Calculated properties

- hydroxylated rutile SnO2(110), with 4.7 terminal OH and 4.7 bridging OH per nm², C atom (in C2H6GaO; bonded to 2 H, C and Ga) of the adsorbed product of the step O-GaEt2* + H2O → O-GaEt(OH)* + C2H6 (earlier: GaEt3 binds at O-H and loses Et as C2H6), coverage 0.78 per nm²: r²SCAN on r²SCAN+rVV10 geometries (remark: the product may have lower forms) atoms-in-molecules (AIM) charge on C in the ground state -0.34 e, Bader atomic charge q(C) in the core-hole final state, hole charge counted -1.18 e, adsorbate Bader electron gain in the core-hole state (overstates charge transfer) 0.18
- (101)-oriented α-cristobalite SiO2 with surface concentrations of 2.4 × 10¹⁴ OSi(CH3)3/cm² and 2.4 × 10¹⁴ OH/cm², C atom (in a molecule with no bond to the surface; bonded to 2 H, O and C) of intact adsorbed BuOH, at a coverage of 0.61/nm²: r²SCAN on r²SCAN+rVV10 geometries (remark: one of several forms of this termination) atoms-in-molecules (AIM) charge on C in the ground state 0.46 e, Bader atomic charge q(C) in the core-hole final state, hole charge counted -0.58 e, adsorbate Bader electron gain in the core-hole state (overstates charge transfer) 0.09
- bare (110) face of GaAs, C atom (bonded to 3 H and Al; C-Al 1.97 Å) of intact adsorbed AlMe2Cl, at a coverage of 0.74/nm²: r²SCAN on r²SCAN+rVV10 geometries atoms-in-molecules (AIM) charge on C in the ground state -0.71 e, Bader atomic charge q(C) in the core-hole final state, hole charge counted -1.40 e, adsorbate Bader electron gain in the core-hole state (overstates charge transfer) 0.19
- pristine platinum (111) substrate, C atom (in C2H5Ga; bonded to 3 H and C) of reacted GaEt3 (split into C2H5Ga (on Pt) and 2 × C2H5 (on Pt)), at a coverage of 0.94/nm²: r²SCAN on r²SCAN+rVV10 geometries (remark: other products may be lower) atoms-in-molecules (AIM) charge on C in the ground state 0.03 e
- pristine copper (100) substrate, C atom (bonded to 3 H and N; one of 4 alike) of intact adsorbed SiMe2(NMe2)2, at a coverage of 0.99/nm²: r²SCAN on r²SCAN+rVV10 geometries (remark: the hole is probably overscreened in this small cell) Bader atomic charge q(C) in the core-hole final state, hole charge counted -0.80 e, adsorbate Bader electron gain in the core-hole state (overstates charge transfer) 0.42
- 4H-carborundum, Cl-on-C substitution (Cl_C), 4H polytype, charge +1, on the C site with 4 Si at 1.88 to 1.90 Å, atom: C with 4 Si at 1.82 to 1.91 Å, 3.1 Å from the defect: r2SCAN (remark: the ground state's spin is unsure) QTAIM atomic charge of C in the ground state -2.73 e, change in C Bader charge relative to the perfect crystal 0.00 e
- fluorinated m-HfO2(001) with 7.6 bridging F/nm², C atom (bonded to 3 H and C; one of 2 alike) of intact adsorbed acetylacetone (enol), at a coverage of 0.95/nm²: r²SCAN on r²SCAN+rVV10 geometries (remark: one of several forms of this termination; the surface is metastable, as it has a lower form) atoms-in-molecules (AIM) charge on C in the ground state -0.01 e, Bader atomic charge q(C) in the core-hole final state, hole charge counted -1.12 e, adsorbate Bader electron gain in the core-hole state (overstates charge transfer) 0.08, initial-state C 1s CLS range over like atoms (max − min) 0.20 eV
- hydroxylated anatase TiO2(001), with 4.7 terminal OH per nm², C atom (in C2H3O2; bonded to 2 O and C) of the adsorbed product of the step OH* + AcOH → OAc* + H2O, coverage 0.78 per nm²: r²SCAN on r²SCAN+rVV10 geometries (remark: the real surface's full reconstruction is left out; the product may have lower forms) atoms-in-molecules (AIM) charge on C in the ground state 1.59 e
- hydroxylated (0001) slab of hexagonal La2O3 (OH coverage: 10.0 nm⁻²), C atom (in C8H24N4Ta; bonded to 3 H and N; one of 8 alike) of the adsorbed product of the step O-H* + Ta(NMe2)5 → O-Ta(NMe2)4* + HNMe2, at a coverage of 0.83/nm²: r²SCAN on r²SCAN+rVV10 geometries (remark: one of several forms of this termination; the surface is metastable, as it has a lower form; the product may have lower forms) atoms-in-molecules (AIM) charge on C in the ground state 0.35 e, initial-state C 1s CLS range over like atoms (max − min) 0.50 eV
- Ru(0001) slab with H adatoms in threefold fcc sites at full monolayer coverage, C atom (in C8H23N2Si; bonded to 3 H and C; 3.9 Å above the adsorbate-free surface's top heavy atom; one of 2 alike) of reacted SiH2(NEt2)2 (turned into C8H23N2Si (with H from the slab, on Ru)), at a coverage of 0.63/nm²: r²SCAN on r²SCAN+rVV10 geometries (remark: other products may be lower; the hole is probably overscreened in this small cell) Bader atomic charge q(C) in the core-hole final state, hole charge counted -1.11 e, adsorbate Bader electron gain in the core-hole state (overstates charge transfer) 0.35
- bare monoclinic ZrO2(-111), C atom (bonded to 3 H and N; C-N 1.46 Å) of intact adsorbed Sn(NMe2)4, coverage 0.75 per nm²: r²SCAN on r²SCAN+rVV10 geometries atoms-in-molecules (AIM) charge on C in the ground state 0.31 e, Bader atomic charge q(C) in the core-hole final state, hole charge counted -0.79 e, adsorbate Bader electron gain in the core-hole state (overstates charge transfer) 0.17
- β-Ga2O3 (010) surface without adsorbates, C atom (bonded to 3 H and N; one of 4 alike) of intact adsorbed SiMe2(NMe2)2, at a coverage of 0.73/nm²: r²SCAN on r²SCAN+rVV10 geometries (remark: the surface is metastable, as it has a lower form; at best metastable, as a reacted form is lower) atoms-in-molecules (AIM) charge on C in the ground state 0.21 e, Bader atomic charge q(C) in the core-hole final state, hole charge counted -0.82 e, adsorbate Bader electron gain in the core-hole state (overstates charge transfer) 0.14, initial-state C 1s CLS range over like atoms (max − min) 0.27 eV
- Al2O3 (amorphous, 7.2 surface OH per nm²), C atom (bonded to 2 H, N and C; one of 8 alike) of intact adsorbed Hf(NEt2)4, at a coverage of 0.45/nm²: r²SCAN on r²SCAN+rVV10 geometries (remark: one small patch, and a learned potential made the glass; the surface is metastable, as it has a lower form; at best metastable, as a reacted form is lower) atoms-in-molecules (AIM) charge on C in the ground state 0.54 e, Bader atomic charge q(C) in the core-hole final state, hole charge counted -0.72 e, adsorbate Bader electron gain in the core-hole state (overstates charge transfer) 0.07, initial-state C 1s CLS range over like atoms (max − min) 0.51 eV
- zinc-blende ZnS(110) at 1 ML H2S (one per top Zn), a third of it split into SH and H, C atom (in C6H7N; bonded to 2 C and N) of reacted aniline (bonded to the surface, from which H2S came loose), at a coverage of 0.82/nm²: r²SCAN on r²SCAN+rVV10 geometries (remark: the surface is metastable, as it has a lower form; other products may be lower) atoms-in-molecules (AIM) charge on C in the ground state 0.45 e, Bader atomic charge q(C) in the core-hole final state, hole charge counted -0.89 e, adsorbate Bader electron gain in the core-hole state (overstates charge transfer) 0.15
- β-Si3N4 (10-10) surface without adsorbates, C atom (in C5H7O2; bonded to 3 H and C; one of 2 alike) of reacted acetylacetone (enol) (split into C5H7O2 (on Si) and H (on N)), at a coverage of 0.76/nm²: r²SCAN on r²SCAN+rVV10 geometries (remark: other products may be lower) atoms-in-molecules (AIM) charge on C in the ground state -0.01 e, initial-state C 1s CLS range over like atoms (max − min) 0.24 eV
- bare (111) face of Cu2O, C atom (bonded to H, O and 2 C) of intact adsorbed iPrOH, at a coverage of 0.81/nm²: r²SCAN on r²SCAN+rVV10 geometries (remark: another termination may be more stable; the surface is metastable, as it has a lower form; includes a rearrangement of the slab) atoms-in-molecules (AIM) charge on C in the ground state 0.43 e